* orthorhombic PbCdSn2TeSe3 [Fmmm, #69]: r²SCAN theoretical Eg 0.00 eV
* Mn4C [Pm-3m], on the lattice of Mn4N: HSE theoretical Eg 0.00 eV
* tetragonal SrSc2TiO6 [P4/mmm, #123], in the SrSc2HfO6 lattice: HSEsol theoretical Eg 0.88 eV
* monoclinic CaNb2S6 [C2/m, #12]: SCAN theoretical Eg 1.22 eV
* orthorhombic Hf2ZrPd4Ge2Si2 [Immm, #71], in the Hf2ZrNi4Ge2Si2 lattice: HSE theoretical Eg 0.00 eV
* orthorhombic Lu3AlO6 [Cmc2_1, #36]: HSE theoretical Eg 5.71 eV
* FeRh2In [P4/mmm], P4/mmm order with 67% unlike pairs: GGA-PBEsol theoretical Eg 0.00 eV
* MgGeZnSe3 [P3m1], at 1.5 GPa: mBJ theoretical Eg 0.59 eV
* rhombohedral Ti2Mo3 [R-3m, #166]: HSE03 theoretical Eg 0.00 eV
* elpasolite Cs2KCrF6: GGA-PBEsol theoretical Eg 2.32 eV
* Mo4GaTe4Se4 [F-43m], -0.75% biaxial strain in the (001) plane: HSE theoretical Eg 0.00 eV
* MgZrGa6 [C2/m], P4/mmm order: GAM theoretical Eg 0.00 eV
* 1T-moly disulfide, under 2 GPa: HSE06+D3(BJ) theoretical Eg 0.00 eV
* tetragonal CuSnSb2 [I-42d, #122]: HSE theoretical Eg 0.00 eV
* cinnabar (HgS) [P3221], at 1 GPa: PBEsol+D3(BJ) theoretical Eg 1.37 eV; vs experiment: HgS (α (cinnabar, hexagonal), P3121) at ambient pressure: band gap = 2.0 eV
* trigonal Eu2O2S [P-3m1, #164]: GGA-PBEsol theoretical Eg 0.00 eV
* NiPd5C2 [C2]: r²SCAN theoretical Eg 0.00 eV
* triclinic ZnSnGePAs [P1, #1], (001) biaxial strain, ε = +2%: HSE03+SOC theoretical Eg 0.34 eV
* monoclinic B2Al2P3Sb [Cm, #8]: HSE theoretical Eg 1.10 eV
* tetragonal PdNiSn4 [P4/mmm, #123], uniaxial strain ε = +2.25% along [001]: DFT-LDA theoretical Eg 0.00 eV
* hexagonal La3MnAlS7 [P6_3, #173], without spin polarization: r²SCAN theoretical Eg 0.00 eV
* cubic YPS [Fd-3m, #227], uniaxial strain ε = +0.5% along [110]: mTASK theoretical Eg 6.93 eV
* CaSnZn2O4 [Imm2]: rev-vdW-DF2 theoretical Eg 1.24 eV
* orthorhombic ordered Sn0.5Ge0.5O2 [Cmmm, #65]: GW (G₀W₀@PBE) theoretical Eg 2.76 eV